## amorphous InGaZnO₄ surface with OH at an areal density of 6.9 nm⁻², surface Zn atom (bonded to 3 O, and to O of the adsorbate; 1.1 Å below the adsorbate-free surface's top heavy atom) beside the adsorbed product of the step O-ZnEt* + H2O → O-Zn(OH)* + C2H6 (earlier: ZnEt2 binds at O-H and loses Et as C2H6), adsorbed at a surface density of 0.86 × 10¹⁴ per cm²
HSE06 ΔSCF on r2SCAN+rVV10 geometries results
remark: its lab check passed, but had no case like this; one small patch, and a learned potential made the glass; the surface is metastable, as it has a lower form; its calibration, in a metal, may not carry over; the product may have lower forms
core-level Zn 2p3/2 binding energy (from the vacuum level of the adsorbate-free surface, calibrated to one measured line): 1026.35 eV

## hydroxylated wurtzite ZnO(0001) (5.6 bridging OH/nm²), surface Zn atom (bonded to 3 O, and to O of the adsorbate; 1.4 Å below the adsorbate-free surface's top heavy atom; one of 3 alike) beside the adsorbed product of the step OH* + MeSO3H → O3SMe* + H2O, adsorbed at a surface density of 0.92 × 10¹⁴ per cm²
PBEsol ΔSCF on r2SCAN+rVV10 geometries results
remark: its lab check passed, but had no case like this; the slab has an unscreened polarization field; the slab's own field lowers the top's lines by roughly 0.2 eV against the substrate's; its calibration, in a metal, may not carry over; the product may have lower forms
core-level Zn 2p3/2 binding energy (from the vacuum level of the adsorbate-free surface, calibrated to one measured line): 1024.69 eV